Computed values

Ba4ZnCuO6 (C2/m) / PBEsol+DMFT / theoretical band gap 1.9 eV
tetragonal Al$_2$AsCuSe$_2$ (#119) / PBEsol / theoretical band gap 0.7 eV
monoclinic ordered Ge$_{0.125}$Si$_{0.875}$ (#8), -2.4% (001) biaxial strain / PBEsol / theoretical band gap 0.1 eV
Al4PAs3 (Pm) / r2SCAN0 / theoretical band gap 3.3 eV
monoclinic ZrSi (zirconium monosilicide) (#11) / HSE06 / theoretical band gap 0.0 eV [experiment: ZrSi (B27, Pnma): band gap = 0 eV (metallic, no gap)]
tetragonal As$_3$Be$_4$Rb (#123), lattice fixed to that of KBe$_4$As$_3$ / PBEsol / theoretical band gap 0.3 eV
Cd2HgSe3 (Cc), +1.5% biaxial strain in the (001) plane / HSEsol / theoretical band gap 0.8 eV
AgTeO (P1), -2% biaxial strain in the (001) plane / r2SCAN / theoretical band gap 1.1 eV